DFT results

| formula | system | functional | remark | result |
|---|---|---|---|---|
| Si substituting for Ti at the asymmetric 82° grain boundary (-1 3 -2)/(-1 0 1) in C54 TiSi2 | lowest arrangement found, 9.93 antisite atoms per nm², with a the shortest axis and c the longest | r2SCAN + Landauer transport | this method missed its lab check on pure metals' clean boundaries; a lower structure may exist | area-normalized resistance 3.39 fΩ m²; mean electron reflection probability for incidence from the (-1 3 -2) grain 68.0 %; mean electron reflection probability for incidence from the (-1 0 1) grain 68.8 %; G/A (Landauer) 0.2014 ×10¹⁵ S/m² |
| the Pd3Si-terminated Fe2P-type Pd2Si(0001) / 4 atomic planes of hcp Ru(0001) / Pd3Si-terminated Fe2P-type Pd2Si(0001) junction | listed from the bottom up, matched at 3:19:3 surface cells, strained by up to 3.3%, each crystal's close-packed rows turned from the last one's by 3° then 3°, the two leads aligned | r2SCAN + Landauer transport | this method missed its lab check on sharp joins of pure metals; an idealized interface; may not be converged; a lower structure may exist | area-normalized resistance 3.74 fΩ m²; ⟨R⟩, average electron reflection probability 64.9 %; G/A (Landauer) 0.1734 ×10¹⁵ S/m² |
| fcc Cu(111) / one sheet of graphene / fcc Cu(111) junction | listed from the bottom up, strained by up to 1.3%, close-packed rows parallel, the two leads aligned, taking the sheet's zigzag rows | r2SCAN + Landauer transport | this method missed its lab check on sharp joins of pure metals; an idealized interface | area-normalized resistance 21.9 fΩ m²; ⟨R⟩, average electron reflection probability 96.1 %; G/A (Landauer) 0.04379 ×10¹⁵ S/m² |
| asymmetric [111] tilt grain boundary in fcc Cu with misorientation angle 25.9° and boundary planes (-9 16 -7)/(-1 1 0) | - | r2SCAN + Landauer transport | this method missed its lab check; a form of nearly equal energy has another resistance | area-normalized resistance 0.174 fΩ m²; mean electron reflection probability for incidence from the (-9 16 -7) grain 15.0 %; mean electron reflection probability for incidence from the (-1 1 0) grain 18.4 %; G/A (Landauer) 0.9587 ×10¹⁵ S/m² |
| the Σ7 (0001) twist grain boundary in hcp Zr | - | PBEsol + Landauer transport | the same calculation in r2SCAN missed its lab check; may include another fault beside the boundary | area-normalized resistance 2.38 fΩ m²; ⟨R⟩, average electron reflection probability 60.6 %; G/A (Landauer) 0.2544 ×10¹⁵ S/m² |
| Σ59 (553)[1-10] symmetric tilt grain boundary in CsCl-type IrAl | - | LAK + Landauer transport | the same calculation in r2SCAN missed its lab check on pure metals' clean boundaries; may not be converged | area-normalized resistance 11.3 fΩ m²; ⟨R⟩, average electron reflection probability 76.1 %; G/A (Landauer) 0.06728 ×10¹⁵ S/m² |
| hcp Ru(0001) / RhAl(110) (CsCl type) junction | listed from the bottom up, matched at 15:8 surface cells, strained by up to 1.9%, close-packed rows parallel | PBEsol + Landauer transport | the same calculation in r2SCAN missed its lab check on sharp joins of pure metals; an idealized interface | area-normalized resistance 2.96 fΩ m²; average probability that an electron coming from the lower Ru is reflected 86.3 %; ⟨R⟩ from the top RhAl side 48.5 %; G/A (Landauer) 0.2276 ×10¹⁵ S/m² |
| the Σ41 (910)[001] symmetric tilt grain boundary in fcc Rh | - | r2SCAN + Landauer transport | this method missed its lab check | area-normalized resistance 0.201 fΩ m²; ⟨R⟩, average electron reflection probability 32.4 %; G/A (Landauer) 1.610 ×10¹⁵ S/m² |